At the r2SCAN+rVV10 level, SnCSi8 (Cm) (remark: doubtful: it includes the strain energy of another functional's geometry) shows an energy of mixing from SnSi4 and CSi4 in the Imm2 structure of 71.51 meV/atom.